| crystal | system | theory | remark | log10 of the net rate per site in s⁻¹, ignoring competing reactions (150 °C) | log10 of the net rate per site in s⁻¹, ignoring competing reactions (250 °C) | log10 of the net rate per site in s⁻¹, ignoring competing reactions (350 °C) | log10 of the net rate per site in s⁻¹, ignoring competing reactions (450 °C) |
|---|---|---|---|---|---|---|---|
| non-crystalline HfO2 with 6.7 OH nm⁻², on which O-H* + MoO2Br2 → O-MoO2Br* + HBr has taken place | reaction MoO2Br* + H2 → MoHOBr(OH)*, 1.19 nm² supercell, gas pressure 10 Pa | transition-state theory on ωB97M-V//r²SCAN+rVV10 | not checked against measurements; one patch of a glass that a learned potential made; the product can fall back, so it assumes a further step that takes 1 s; with estimated vibrations | -16.5 | -15.6 | -15.1 | -14.7 |